Computed values

At the DFT-PBE level, a neutral beryllium-site vacancy in cubic Be<sub>2</sub>Li (No. 227) (48-site supercell) shows an average outward displacement of the defect's nearest neighbors of 0.026 Å and a largest displacement magnitude among host-lattice atoms of 0.045 Å.
At the DFT-PBE level, a neutral iodine-site vacancy (3-fold site) in orthorhombic strontium iodide (SrI<sub>2</sub>) (No. 62) (24-site supercell) shows an average outward displacement of the defect's nearest neighbors of -0.066 Å and a largest displacement magnitude among host-lattice atoms of 0.093 Å.
According to r2SCAN+rVV10, neutral antisite tin on the sulfur sublattice (5-fold site) in orthorhombic PbSnS<sub>2</sub> (No. 38) (24-site supercell) has an average outward displacement of the defect's nearest neighbors of 0.028 Å and a largest displacement magnitude among host-lattice atoms of 0.172 Å.
At the DFT-PBE level, a neutral tellurium-site vacancy (next to 1 Cd and 3 Zn) in trigonal MgCdZnTe<sub>3</sub> (No. 156) (24-site supercell) shows an average outward displacement of the defect's nearest neighbors of -0.044 Å and a largest displacement magnitude among host-lattice atoms of 1.293 Å.
At the DFT-PBEsol level, a neutral oxygen-site vacancy (site 3 of 4) in tetragonal La<sub>2</sub>ReO<sub>5</sub> (No. 85) (32-site supercell) shows an average outward displacement of the defect's nearest neighbors of 0.192 Å and a largest displacement magnitude among host-lattice atoms of 0.198 Å.
According to DFT-PBE, a neutral oxygen-site vacancy (next to 1 Ti) in tetragonal perovskite BTO (30-site supercell) has an average outward displacement of the defect's nearest neighbors of 0.337 Å and a largest displacement magnitude among host-lattice atoms of 0.337 Å.
According to DFT-PBEsol, a neutral antimony-site vacancy in rhombohedral SrAg<sub>4</sub>PSb (No. 160) (28-site supercell) (remark: doubtful: the result may have an error that comes from the set-up or the analysis) has an average outward displacement of the defect's nearest neighbors of -0.318 Å.
At the DFT-PBEsol level, a neutral O vacancy (site 1 of 4) in K3Ta2NbO9 (P4/mmm) (30-atom cell) shows an average outward displacement of the defect's nearest neighbors of 0.075 Å and a largest displacement magnitude among host-lattice atoms of 0.105 Å.
According to DFT (r2SCAN), a neutral Nb-on-Ti antisite in TiNbRu4Al2 (R-3m) (32-atom cell) has an average outward displacement of the defect's nearest neighbors of 0.007 Å and a largest displacement magnitude among host-lattice atoms of 0.020 Å.
According to DFT-PBE, neutral antisite aluminum on the copper sublattice in rhombohedral CuAl<sub>7</sub> (No. 166) (32-site supercell) has an average outward displacement of the defect's nearest neighbors of 0.045 Å and a largest displacement magnitude among host-lattice atoms of 0.098 Å.
At the DFT-PBEsol level, a neutral iron-site vacancy in L12 Pt<sub>3</sub>Fe (No. 221) (32-site supercell) shows an average outward displacement of the defect's nearest neighbors of -0.010 Å and a largest displacement magnitude among host-lattice atoms of 0.010 Å.
According to DFT-PBEsol, a neutral As-on-Nb antisite (site 5 of 5) in TaNb5AsP5 (Cm) (36-atom cell) has an average outward displacement of the defect's nearest neighbors of 0.051 Å and a largest displacement magnitude among host-lattice atoms of 0.103 Å.
At the DFT-PBEsol level, a neutral Se-on-Hg antisite (next to 4 Se) in Hg3Zn3Se5Te (P3m1) (36-atom cell) shows an average outward displacement of the defect's nearest neighbors of -0.006 Å and a largest displacement magnitude among host-lattice atoms of 1.022 Å.
According to DFT-PBE, a neutral zirconium-site vacancy in monoclinic ordered Hf<sub>0.5</sub>Zr<sub>0.5</sub>O<sub>2</sub> (No. 7) (24-site supercell) has an average outward displacement of the defect's nearest neighbors of 0.236 Å and a largest displacement magnitude among host-lattice atoms of 0.834 Å.
According to DFT-PBE, a neutral niobium-site vacancy in rhombohedral TiNbCN (No. 160) (28-site supercell) has an average outward displacement of the defect's nearest neighbors of 0.041 Å and a largest displacement magnitude among host-lattice atoms of 0.140 Å.
At the DFT-PBEsol level, neutral antisite zirconium on the strontium sublattice in cubic BaSrZrNbO<sub>6</sub> (No. 216) (40-site supercell) shows an average outward displacement of the defect's nearest neighbors of -0.060 Å and a largest displacement magnitude among host-lattice atoms of 0.060 Å.
According to DFT-PBE, a neutral carbon-site vacancy in hexagonal tantalum monocarbide (TaC) (No. 194) (32-site supercell) has an average outward displacement of the defect's nearest neighbors of -0.012 Å and a largest displacement magnitude among host-lattice atoms of 0.102 Å.
According to DFT (r2SCAN), neutral antisite germanium on the silicon sublattice (next to 2 C) in orthorhombic Si<sub>4</sub>C<sub>3</sub>Ge (No. 25) (32-site supercell) has an average outward displacement of the defect's nearest neighbors of 0.088 Å and a largest displacement magnitude among host-lattice atoms of 0.426 Å.
At the DFT-PBEsol level, a neutral indium-site vacancy (site 2 of 2) in trigonal ordered In<sub>0.25</sub>Al<sub>0.75</sub>N (No. 156) (48-site supercell) shows an average outward displacement of the defect's nearest neighbors of 0.048 Å and a largest displacement magnitude among host-lattice atoms of 0.212 Å.
According to DFT-PBEsol, a neutral oxygen-site vacancy (site 6 of 6) in monoclinic ordered Ga<sub>1.5</sub>Al<sub>0.5</sub>O<sub>3</sub> (No. 8) (30-site supercell) has an average outward displacement of the defect's nearest neighbors of -0.120 Å and a largest displacement magnitude among host-lattice atoms of 0.533 Å.
According to DFT-PBEsol, a neutral O vacancy (next to 2 Hf and 1 Ti) in Hf2ZrTiO8 (Pm) (24-atom cell) has an average outward displacement of the defect's nearest neighbors of 0.007 Å and a largest displacement magnitude among host-lattice atoms of 0.149 Å.
At the rev-vdW-DF2 level, a neutral single vacancy (site 1 of 2) in rhombohedral carbon (C) (No. 166) (36-site supercell) shows an average outward displacement of the defect's nearest neighbors of 0.045 Å.
According to DFT-PBEsol, a neutral Ge vacancy in GeSi5 (I-4m2) (30-atom cell) has an average outward displacement of the defect's nearest neighbors of -0.427 Å and a largest displacement magnitude among host-lattice atoms of 0.510 Å.
At the DFT (r2SCAN) level, neutral antisite cadmium on the lead sublattice in cubic Na<sub>2</sub>CdPb (No. 216) (32-site supercell) shows an average outward displacement of the defect's nearest neighbors of -0.073 Å and a largest displacement magnitude among host-lattice atoms of 0.104 Å.